Calculated properties

When the V_W⁰ defect in C1 N2 Ta2 W1 (space group P1, no. 1) (36-atom supercell, referenced to the pure elements) is calculated with PET-MAD-S 1.6 (machine-learned potential), the defect formation enthalpy ΔH_f is 2.61 eV. When the V_B⁰ defect in B1 Fe1 Ir1 (space group Fdd2, no. 43) (24-atom supercell, referenced to the pure elements) is calculated with GGA-PBEsol, the defect formation enthalpy ΔH_f is 1.76 eV. We ran r²SCAN on the V_N⁰ defect (next to 1 Al and 3 Ga) in Al1 Ga2 N2 P1 (space group P6_3mc, no. 186) (36-atom supercell, referenced to the pure elements) and found that its defect formation enthalpy ΔH_f is 4.02 eV. When the Te_i⁰ defect in Cd3 S1 Te3 Zn1 (space group R3m, no. 160) (32-atom supercell, referenced to the pure elements) is calculated with LDA (remark: doubtful: it includes the strain energy of another functional's geometry), the defect formation enthalpy ΔH_f is 1.19 eV. We ran HSE on the Sb_P⁰ defect in Al5 P1 Sb4 (space group I-4, no. 82) (40-atom supercell, referenced to the pure elements) (remark: doubtful: it includes the strain energy of another functional's geometry) and found that its defect formation enthalpy ΔH_f is 0.84 eV. We ran LDA on a neutral Ar interstitial in SiO2 (space group Cmc21) (24-atom cell, O-rich) (remark: doubtful: it includes the strain energy of another functional's geometry) and found that its defect formation enthalpy ΔH_f is -0.04 eV. When a neutral As vacancy in BaNbAs (space group P4/nmm) (48-atom cell, from the pure elements) is calculated with GGA-PBEsol, the defect formation enthalpy ΔH_f is 4.34 eV. When the V_La⁰ defect in Ca1 La1 N4 (space group C2, no. 5) (24-atom supercell, referenced to the pure elements) is calculated with PET-OMat-S (machine-learned potential), the defect formation enthalpy ΔH_f is 3.65 eV. When the Sn_i⁰ defect in Ba1 Cu1 Sn1 (space group P-6m2, no. 187) (24-atom supercell, referenced to the pure elements) is calculated with BEEF-vdW (remark: doubtful: it includes the strain energy of another functional's geometry), the defect formation enthalpy ΔH_f is 0.41 eV. When the Fe_i⁰ defect in Fe2 O4 Y1 (space group C2/m, no. 12) (28-atom supercell, referenced to the pure elements) is calculated with r2SCAN+rVV10 (remark: doubtful: it includes the strain energy of another functional's geometry), the defect formation enthalpy ΔH_f is 2.18 eV. When a neutral Au vacancy (10-fold site) in Au7GaSn2Sb2 (space group I4/mmm) (24-atom cell, from the pure elements) is calculated with r²SCAN, the defect formation enthalpy ΔH_f is -0.03 eV. When the V_Pt⁰ defect (next to 4 Pd and 8 Pt) in Pd1 Pt6 Sn1 (space group P4/mmm, no. 123) (32-atom supercell, referenced to the pure elements) is calculated with PET-OMat-S (machine-learned potential), the defect formation enthalpy ΔH_f is 1.53 eV. We ran r2SCAN+SOC on the Cu_Ge⁰ defect (4-fold site) in Ba2 Cu4 Ge3 Sn1 (space group P-4m2, no. 115) (30-atom supercell, referenced to the pure elements) (remark: doubtful: it includes the strain energy of another functional's geometry) and found that its defect formation enthalpy ΔH_f is 0.60 eV. We ran GGA-PBEsol on a neutral F interstitial in K2Li3Br5 (space group C2/m) (30-atom cell, from the pure elements) and found that its defect formation enthalpy ΔH_f is -1.48 eV. When the V_Ag⁰ defect in Ag1 Sb3 (space group R-3m, no. 166) (Sb-rich limit, 52-atom supercell) is calculated with HSE (remark: doubtful: it includes the strain energy of another functional's geometry), the defect formation enthalpy ΔH_f is 0.87 eV. When the V_Zr⁰ defect in Sc1 Si1 Zr1 (space group P4/nmm, no. 129) (24-atom supercell, referenced to the pure elements) is calculated with vdW-DF-cx (remark: doubtful: it includes the strain energy of another functional's geometry), the defect formation enthalpy ΔH_f is 2.04 eV. We ran GGA-PBEsol on the N_i⁰ defect in N3 W1 Y1 (space group Pmc2_1, no. 26) (30-atom supercell, referenced to the pure elements) and found that its defect formation enthalpy ΔH_f is 2.69 eV. When the V_Zr⁰ defect (next to 3 C and 2 O) in C4 O3 Zr8 (space group C2/m, no. 12) (30-atom supercell, referenced to the pure elements) is calculated with r2SCAN+SOC (remark: doubtful: it includes the strain energy of another functional's geometry), the defect formation enthalpy ΔH_f is 3.59 eV. We ran LDA on the Vac_Hf⁰ defect in C2 Hf1 Ta1 V1 (space group R3m, no. 160) (35-atom supercell, referenced to the pure elements) (remark: doubtful: it includes the strain energy of another functional's geometry) and found that its defect formation enthalpy ΔH_f is 5.77 eV. We ran GGA-PBEsol on the V_S⁰ defect (next to 2 Al and 1 Ga) in a sheet of Al1 Ga1 S3 (20-atom supercell, referenced to the pure elements) and found that its defect formation enthalpy ΔH_f is 2.55 eV. When the Al_Mg⁰ defect in Al1 Mg2 Pt4 Si3 (space group P-4m2, no. 115) (40-atom supercell, referenced to the pure elements) is calculated with MACE-MPA-0 (machine-learned potential), the defect formation enthalpy ΔH_f is 0.88 eV. We ran HSE on the V_Sr⁰ defect in Ca2 Pt1 Sr1 (space group Pnma, no. 62) (32-atom supercell, referenced to the pure elements) (remark: doubtful: it includes the strain energy of another functional's geometry) and found that its defect formation enthalpy ΔH_f is 1.44 eV. We ran r2SCAN+D3(BJ) on the W_Ti⁰ defect in Hf1 O8 Ti2 W1 (space group C2/m, no. 12) (36-atom supercell, referenced to the pure elements) and found that its defect formation enthalpy ΔH_f is 4.44 eV. When the V_As⁰ defect (site 1 of 7) in Al1 As7 Ga5 In1 (space group R3m, no. 160) (42-atom supercell, referenced to the pure elements) is calculated with AM05 (remark: doubtful: it includes the strain energy of another functional's geometry), the defect formation enthalpy ΔH_f is 3.15 eV.